GdRh2B2C (#139)
functional: GGA-PBEsol
resistivity ρ at 300 K: 18.0 μΩ·cm

Sc2AsTe (#194)
functional: r2SCAN meta-GGA
resistivity ρ at 300 K: 26.0 μΩ·cm

fluorite-type PtIn2
functional: r2SCAN meta-GGA
resistivity ρ at 300 K: 5.8 μΩ·cm

HfCuSi2 (#129)
functional: r2SCAN meta-GGA
resistivity ρ at 300 K: 20.0 μΩ·cm

BaIn4 (I4/mmm)
functional: r2SCAN meta-GGA
resistivity ρ at 300 K: 27.0 μΩ·cm

CoPdP (P4/nmm)
functional: r2SCAN meta-GGA
resistivity ρ at 300 K: 24.0 μΩ·cm

L10 CoNi (#123)
functional: GGA-PBEsol
resistivity ρ at 300 K: 1.9 μΩ·cm
lab value: CoNi (Fm-3m): resistivity 24 μΩ cm (298 K)

LaOsSi3 (#107)
functional: PBEsol with spin–orbit coupling
resistivity ρ at 300 K: 31.0 μΩ·cm

Ba2Zn (I4/mmm)
functional: r2SCAN meta-GGA
resistivity ρ at 300 K: 45.0 μΩ·cm

Zr5Ga3O (#193)
functional: r2SCAN meta-GGA
resistivity ρ at 300 K: 140.0 μΩ·cm

Mg2Rh4AlGe (#123)
functional: r2SCAN meta-GGA
resistivity ρ at 300 K: 3.8 μΩ·cm

BaZn2Sn2 (#129)
functional: PBEsol with spin–orbit coupling
resistivity ρ at 300 K: 22.0 μΩ·cm